| crystal | symmetry | case | functional | result |
|---|---|---|---|---|
| hexagonal Zr-Rh-Al compound ZrRhAl | P-62m | - | PBEsol | min. optical phonon freq. at Γ (imag. as negative) 106.0 cm-1 |
| Ni4Zn3 | I4/mmm | - | PET-OMat-S (machine-learned potential) | min. optical phonon freq. at Γ (imag. as negative) 67.06 cm-1 |
| triclinic yttrium indium gallium oxide (Y4In3GaO12) | P-1 | - | MACE-MPA-0 (machine-learned potential) | min. optical phonon freq. at Γ (imag. as negative) 75.08 cm-1 |
| orthorhombic vanadium aluminum carbide (V5AlC2) | Immm | - | PET-OMat-S (machine-learned potential) | min. optical phonon freq. at Γ (imag. as negative) 141.2 cm-1 |
| tetragonal indium scandium gallium phosphide (In2Sc3Ga2P7) | I4mm | - | MACE-MPA-0 (machine-learned potential) | min. optical phonon freq. at Γ (imag. as negative) -49.52 cm-1 |
| monoclinic sodium antimonite (NaSbO2) | C2/c | - | MACE-MPA-0 (machine-learned potential) | min. optical phonon freq. at Γ (imag. as negative) 24.69 cm-1 |
| trigonal In3AlGa2P3Sb3 | P31m | - | PET-MAD-S 1.6 (machine-learned potential) | min. optical phonon freq. at Γ (imag. as negative) 52.82 cm-1 |
| orthorhombic Ir3SiO8 | Immm | - | MACE-MPA-0 (machine-learned potential) | min. optical phonon freq. at Γ (imag. as negative) 127.2 cm-1 |
| MgSc2S4 | Fd-3m | +3% uniaxial strain along [001] | PBEsol | min. optical phonon freq. at Γ (imag. as negative) 85.46 cm-1; mean high-frequency relative permittivity 6.618; static refractive index n(0) averaged over directions 2.572 |
| Rb2AgCuTe2 | P-6m2 | - | SevenNet-0 (machine-learned potential) | min. optical phonon freq. at Γ (imag. as negative) 28.15 cm-1 |
| monoclinic gadolinium tantalum sulfide (GdTaS4) | C2/c | - | SevenNet-0 (machine-learned potential) | min. optical phonon freq. at Γ (imag. as negative) 52.31 cm-1 |
| tetragonal strontium palladium zinc silicide (Sr2Pd4ZnSi3) | P-4m2 | - | HSE12s | min. optical phonon freq. at Γ (imag. as negative) 66.05 cm-1 |
| tetragonal Co-Ni-Al compound CoNi3Al4 | P4/mmm | - | PBEsol | min. optical phonon freq. at Γ (imag. as negative) 143.9 cm-1 |
| rhombohedral mercury gallium oxide (Hg3Ga2O6) | R-3c | - | SevenNet-0+D3(BJ) (machine-learned potential) | min. optical phonon freq. at Γ (imag. as negative) 31.40 cm-1 |
| Nb2Re2S7Te | Pm | - | rVV10 | min. optical phonon freq. at Γ (imag. as negative) 22.83 cm-1 |
| tetragonal YGaH4F2 | I4/mmm | - | PBEsol | min. optical phonon freq. at Γ (imag. as negative) -253.2 cm-1 |